Simulation summary

Task: estimate the ωB97X-D3(BJ) result for the gas-phase formation of TiHF3 and SiHCl2F from TiF4 and SiH2Cl2 via ligand exchange.
Answer: newly formed Ti–H bond distance in product 1 1.67 Å, MBO(Ti–H) for the new bond in the first product 0.97, q_Ti (Hirshfeld, product 1) 0.75 e, interatomic distance R(Si-F) of the newly created bond in the second product 1.59 Å, Si–F Mayer bond order in the second product (new bond) 1.15 and Si Hirshfeld charge (product 2) 0.43 e

Q: What does HSE06 hybrid DFT give for Ge on Se's site in monoclinic As2Se3 in P21/c (on the 4e site with 2 As neighbours at a mean 2.43 Å) (remark: a charge may not be stable)?
A: The zero-phonon energy for hole capture at a centre of charge -1 is 1.28 eV, the relaxation energy E_rel (hole capture, initial charge -1) is 0.81 eV, the mean phonon energy E_ph for capture of a hole by the -1 charge state is 8 meV, the lower bound to the Huang-Rhys S factor for hole capture at a centre in charge state -1 is 101.6 and the crossing-point barrier for nonradiative multiphonon hole capture by the center in charge state -1 is 0.07 eV.

Task: estimate the transition-state theory on r²SCAN+rVV10 result for the reaction O-H* + hexyne → O-(hexyne·H)* (hexyne = 3-hexyne) on β-Si3N4(0001) with 6.0 OH and 6.0 NH per nm² (1.50 nm² cell, gas at 10 Pa) (remark: this method missed its lab check on sticking probabilities; the slab has a lower form).
Answer: log10 of the net rate per site in s⁻¹ at 150 °C, for this reaction in the absence of competing ones -13.9, log10 of the net rate per site in s⁻¹ at 250 °C, for this reaction in the absence of competing ones -11.3, log10 of the net rate per site in s⁻¹ at 350 °C, for this reaction in the absence of competing ones -9.5 and log10 of the net rate per site in s⁻¹ at 450 °C, for this reaction in the absence of competing ones -8.2

Q: What does HISS give for magnesium on the gallium site with added hydrogen near the interface of a-Al2O3 on a-InGaZnO4 (at a depth of 2.3 Å in amorphous InGaZnO4 from interface 1) (remark: one site in one model; a metastable level in HSE06; includes a wider rearrangement of the stack; the same calculation in HSE06 missed its lab check)?
A: The +2/+1 trap level above the valence band edge of amorphous InGaZnO4 is 2.48 eV and the +1/0 trap level above the valence band edge of amorphous InGaZnO4 is 1.23 eV.